{"formula": "amorphous W64B36", "xc": "DFT-r2SCAN", "remark": "a learned potential made the glass; this method failed its lab check", "total thermal conductivity κ_tot at 600 K [W m-1 K-1]": 9.62}
{"formula": "amorphous Zr67N33", "xc": "DFT-r2SCAN", "remark": "a learned potential made the glass; some cells are partly ordered; this method failed its lab check", "total thermal conductivity κ_tot at 600 K [W m-1 K-1]": 6.86}
{"formula": "non-crystalline W–Zr–N (62 at.% W, 21 at.% Zr and 17 at.% N)", "xc": "DFT-r2SCAN", "remark": "a learned potential made the glass; some cells are partly ordered; this method failed its lab check", "total thermal conductivity κ_tot at 100 K [W m-1 K-1]": 1.69, "total thermal conductivity κ_tot at 150 K [W m-1 K-1]": 2.40, "total thermal conductivity κ_tot at 200 K [W m-1 K-1]": 3.08, "total thermal conductivity κ_tot at 250 K [W m-1 K-1]": 3.77, "total thermal conductivity κ_tot at 400 K [W m-1 K-1]": 5.90, "total thermal conductivity κ_tot at 500 K [W m-1 K-1]": 7.36}
{"formula": "a-Cu–Y (57 at.% Cu and 43 at.% Y)", "xc": "DFT-r2SCAN", "remark": "a learned potential made the glass; this method failed its lab check", "total thermal conductivity κ_tot at 600 K [W m-1 K-1]": 9.72}
{"formula": "a-Cu–Pd–Zr–B (59 at.% Cu, 13 at.% Pd, 7 at.% Zr and 21 at.% B)", "xc": "DFT-r2SCAN", "remark": "a learned potential made the glass; this method failed its lab check", "total thermal conductivity κ_tot at 600 K [W m-1 K-1]": 10.3}
{"formula": "amorphous Cu50Mo50", "xc": "DFT-r2SCAN", "remark": "a learned potential made the glass; the alloy has partly unmixed; some cells are partly ordered; this method failed its lab check", "total thermal conductivity κ_tot at 600 K [W m-1 K-1]": 12.9}
{"formula": "a-TiTaZr (atomic ratio Ti:Ta:Zr = 60:20:20)", "xc": "DFT-r2SCAN", "remark": "a learned potential made the glass; some cells are partly ordered; this method failed its lab check", "total thermal conductivity κ_tot at 100 K [W m-1 K-1]": 2.00, "total thermal conductivity κ_tot at 150 K [W m-1 K-1]": 2.84, "total thermal conductivity κ_tot at 200 K [W m-1 K-1]": 3.63, "total thermal conductivity κ_tot at 250 K [W m-1 K-1]": 4.41, "total thermal conductivity κ_tot at 400 K [W m-1 K-1]": 6.73, "total thermal conductivity κ_tot at 500 K [W m-1 K-1]": 8.28}
{"formula": "a-ZrB (atomic ratio Zr:B = 80:20)", "xc": "DFT-r2SCAN", "remark": "a learned potential made the glass; this method failed its lab check", "total thermal conductivity κ_tot at 100 K [W m-1 K-1]": 1.91, "total thermal conductivity κ_tot at 150 K [W m-1 K-1]": 2.69, "total thermal conductivity κ_tot at 200 K [W m-1 K-1]": 3.44, "total thermal conductivity κ_tot at 250 K [W m-1 K-1]": 4.18, "total thermal conductivity κ_tot at 400 K [W m-1 K-1]": 6.42, "total thermal conductivity κ_tot at 500 K [W m-1 K-1]": 7.94}
{"formula": "amorphous W49Zn29Al22", "xc": "DFT-r2SCAN", "remark": "a learned potential made the glass; some cells are partly ordered; this method failed its lab check", "total thermal conductivity κ_tot at 100 K [W m-1 K-1]": 1.63, "total thermal conductivity κ_tot at 150 K [W m-1 K-1]": 2.29, "total thermal conductivity κ_tot at 200 K [W m-1 K-1]": 2.93, "total thermal conductivity κ_tot at 250 K [W m-1 K-1]": 3.54, "total thermal conductivity κ_tot at 400 K [W m-1 K-1]": 5.40, "total thermal conductivity κ_tot at 500 K [W m-1 K-1]": 6.67}
{"formula": "a-W–Ni–Si–P (40 at.% W, 25 at.% Ni, 10 at.% Si and 25 at.% P)", "xc": "DFT-r2SCAN", "remark": "a learned potential made the glass; this method failed its lab check", "total thermal conductivity κ_tot at 600 K [W m-1 K-1]": 7.29}
{"formula": "a-W–B (74 at.% W and 26 at.% B)", "xc": "DFT-r2SCAN", "remark": "a learned potential made the glass; this method failed its lab check", "total thermal conductivity κ_tot at 600 K [W m-1 K-1]": 10.0}
{"formula": "non-crystalline Ni–Ir–Si–N (53 at.% Ni, 29 at.% Ir, 5 at.% Si and 13 at.% N)", "xc": "DFT-r2SCAN", "remark": "a learned potential made the glass; this method failed its lab check", "total thermal conductivity κ_tot at 100 K [W m-1 K-1]": 2.33, "total thermal conductivity κ_tot at 150 K [W m-1 K-1]": 3.36, "total thermal conductivity κ_tot at 200 K [W m-1 K-1]": 4.36, "total thermal conductivity κ_tot at 250 K [W m-1 K-1]": 5.33, "total thermal conductivity κ_tot at 400 K [W m-1 K-1]": 8.24, "total thermal conductivity κ_tot at 500 K [W m-1 K-1]": 10.2}